DFT results

At the transition-state theory on r2SCAN+rVV10 level, the reaction O-H* + AlMe3 → O-AlMe2* + CH4 (AlMe3 = trimethylaluminium) at a full inhibitor layer of bis(dimethylamino)dimethylsilane (bound by SiMe2(NMe2)2 + H* → SiC4H12N* + C2H7N; 2.1 per nm²), less one molecule per cell, on a-SiO2 with a surface OH coverage of 4.1 per nm² (1.45 nm² surface unit cell, gas-phase pressure of 10 Pa) (remark: not checked against measurements; one patch of a glass that a learned potential made; the reference layer relaxed to a lower form; the slab has a lower form; with estimated vibrations) shows an Arrhenius parameter Ea for the rate constant from the adsorbed state at 250 °C of 0.77 eV, a log10(A / s⁻¹) for the reaction from the adsorbed state at 250 °C of 13.1, a log10 of the rate constant from the adsorbed state in s⁻¹ at 250 °C of 5.7, a common logarithm of the rate coefficient for the reverse process (per second) at 250 °C of -3.9, an Ea for desorption of the gaseous product (Arrhenius, 250 °C) of 0.08 eV and a log10 of the product desorption prefactor in s⁻¹ (250 °C) of 12.9.
At the transition-state theory on rev-vdW-DF2//r2SCAN+rVV10 level, the reaction HfCp(NMe2)3 → C11H22HfN3* + H* (by C-H scission; HfCp(NMe2)3 = (cyclopentadienyl)tris(dimethylamido)hafnium) at a full inhibitor layer of 3-hexyne (bound by hexyne → C6H9* + ½ H2; 3.2 per nm²) on bare Ru(0001) surface (1.57 nm² surface unit cell, gas-phase pressure of 10 Pa) (remark: not checked against measurements; with estimated vibrations) shows an Arrhenius parameter Ea for the rate constant from the adsorbed state at 250 °C of 1.77 eV, a log10 of the rate constant from the adsorbed state in s⁻¹ at 250 °C of -8.7 and a log10 γ (γ = reaction probability per collision) at 250 °C of -21.9.
At the transition-state theory on ωB97M-V//r2SCAN+rVV10 level, the reaction N-H* + Hf(NMe2)4 → N-Hf(NMe2)3* + HNMe2 (Hf(NMe2)4 = tetrakis(dimethylamido)hafnium) at a full inhibitor layer of butylamine (bound by BuNH2 → C4H11N*; 1.7 per nm²), less one molecule per cell, on amorphous Si3N4 surface with 4.3 NH2 nm⁻² and 4.3 NH nm⁻² (1.16 nm² surface unit cell, gas-phase pressure of 10 Pa) (remark: not checked against measurements; its edge-sharing tetrahedra may be unusually reactive; one patch of a glass that a learned potential made; the slab has a lower form; with estimated vibrations) shows an Arrhenius parameter Ea for the rate constant from the adsorbed state at 250 °C of 0.48 eV, a log10 of the rate constant from the adsorbed state in s⁻¹ at 250 °C of 8.4 and a log10 γ (γ = reaction probability per collision) at 250 °C of 0.0.
At the transition-state theory on ωB97M-V//r2SCAN+rVV10 level, the reaction O-H* + HfCp(NMe2)3 → O-Hf(C5H5)(NMe2)2* + HNMe2 (HfCp(NMe2)3 = (cyclopentadienyl)tris(dimethylamido)hafnium) at a full inhibitor layer of ethanethiol (bound by EtSH + OH* → C2H5S* + H2O; 3.3 per nm²) on a-HfO2 with a surface OH coverage of 6.7 per nm² (1.19 nm² surface unit cell, gas-phase pressure of 10 Pa) (remark: not checked against measurements; a surface atom is drawn up, over an unknown barrier; an unconfirmed saddle; one patch of a glass that a learned potential made; with estimated vibrations) shows an Arrhenius parameter Ea for the rate constant from the adsorbed state at 250 °C of 0.74 eV, a log10 of the rate constant from the adsorbed state in s⁻¹ at 250 °C of 3.7, a common logarithm of the rate coefficient for the reverse process (per second) at 250 °C of 6.6 and a log10 γ (γ = reaction probability per collision) at 250 °C of -6.5.
At the transition-state theory on r2SCAN+rVV10 level, the reaction O-H* + MoO2Cl2 → O-MoO2Cl* + HCl at a full inhibitor layer of dichlorodimethylsilane (bound by SiMe2Cl2 + H* → SiC2H6Cl* + HCl; 3.6 per nm²), less one molecule per cell, on a-Al2O3 with a surface OH coverage of 7.2 per nm² (1.11 nm² surface unit cell, gas-phase pressure of 10 Pa) (remark: not checked against measurements; one patch of a glass that a learned potential made; the slab has a lower form; with estimated vibrations) shows an Arrhenius parameter Ea for the rate constant from the adsorbed state at 400 °C of 1.23 eV, a log10(A / s⁻¹) for the reaction from the adsorbed state at 400 °C of 11.4, a log10 of the rate constant from the adsorbed state in s⁻¹ at 400 °C of 2.2, a common logarithm of the rate coefficient for the reverse process (per second) at 400 °C of 10.7 and a log10 γ (γ = reaction probability per collision) at 400 °C of -10.4.
At the transition-state theory on r2SCAN+rVV10 level, the reaction Hacac → C5H7O2* + H* (by C-H scission; Hacac = acetylacetone (enol)) on bare W(110) (1.13 nm² cell, gas at 10 Pa) (remark: this method missed its lab check on sticking probabilities) shows an Arrhenius parameter Ea for the rate constant from the adsorbed state at 250 °C of 0.11 eV, a log10(A / s⁻¹) for the reaction from the adsorbed state at 250 °C of 13.2, a log10 of the rate constant from the adsorbed state in s⁻¹ at 250 °C of 12.2, a common logarithm of the rate coefficient for the reverse process (per second) at 250 °C of 4.9 and a log10 γ (γ = reaction probability per collision) at 250 °C of 0.0.